Ca4TaSbN6 [C2] | PET-OMat-S+D3(BJ) (machine-learned potential) | bulk modulus B 114 GPa
Zr$_2$Pt$_2$GaSb [No. 122] | PET-OMAD-S (machine-learned potential) | bulk modulus B 143 GPa
TiZrTa$_2$Ge$_2$ [No. 107] | DFT (PBEsol) | bulk modulus B 159 GPa
Na$_2$PbGeCl$_6$ [No. 146] | MACE-MPA-0 (machine-learned potential) | bulk modulus B 9 GPa